DFT results

optB88-vdW//r2SCAN+rVV10 predicts that the reaction Ru(PhEt)(Et-chd) → Ru(PhEt)* + Et-chd* (Ru(PhEt)(Et-chd) = (1-ethyl-1,4-cyclohexadiene)(ethylbenzene)ruthenium) at a full inhibitor layer of pyridine (bound by pyridine → pyridine*; 2.5 per nm²) on bare Ru(0001) (1.57 nm² cell) (remark: not checked against measurements; from a constrained structure, not a true saddle; its electronic state is in doubt; the inhibitors move aside, over an unknown barrier) has a transition-state energy relative to the separated reactants of 3.52 eV, an activation energy from the adsorbed state of 4.73 eV and a shift of the transition-state energy by the inhibitor, inhibited less uninhibited surface, each at its best site of 5.34 eV.
r2SCAN+rVV10 predicts that the reaction Si-O + HBr → Si-Br + H-O of one molecule with one Si-O bond in porous organosilicate glass (SiCOH) with a CH3:Si ratio of 2:3 (Si27C18O45H54 model) (cleavage of one 1.63 Å bond chosen for a low-lying product, between an attacked Si bonded to 3 O and 1 C and a leaving O bridging 2 Si at an angle of 151°) (remark: barely checked against measurements; the glass is a bond-switching model; probably about 0.2 eV too low, to judge by coupled cluster on molecules) has a reaction barrier measured from the free molecule and the empty glass of 0.83 eV and a reaction barrier measured from the molecule's most stable state beside the bond of 1.19 eV.
rev-vdW-DF2//r2SCAN+rVV10 gives the reaction HfCp(NMe2)3 → Hf(C5H5)(NMe2)2* + NMe2* (HfCp(NMe2)3 = (cyclopentadienyl)tris(dimethylamido)hafnium) at a full inhibitor layer of 2,2,6,6-tetramethyl-3,5-heptanedione (enol) (bound by Hthd → C11H19O2* + ½ H2; 1.3 per nm²) on clean Cu(111) (1.48 nm² surface unit cell) (remark: not checked against measurements; an unconfirmed saddle; the inhibitors move aside, over an unknown barrier) a transition-state energy relative to the separated reactants of 1.41 eV, an activation energy from the adsorbed state of 2.20 eV and a shift of the transition-state energy by the inhibitor, inhibited less uninhibited surface, each at its best site of 1.61 eV.
optB88-vdW//r2SCAN+rVV10 gives the reaction Ru(tmm)(CO)3 → C7H5O3Ru* + H* (by C-H scission; Ru(tmm)(CO)3 = tricarbonyl(trimethylenemethane)ruthenium) at a full inhibitor layer of 3-hexyne (bound by hexyne → C6H9* + ½ H2; 3.4 per nm²), less one molecule per cell, on clean W(110) (1.48 nm² surface unit cell) (remark: not checked against measurements) a transition-state energy relative to the separated reactants of 0.06 eV, an activation energy from the adsorbed state of 0.90 eV, a shift of the transition-state energy by the inhibitor, inhibited less uninhibited surface, each at its best site of 4.64 eV and a ΔE_rxn (separated reactants → adsorbed products) of -0.81 eV.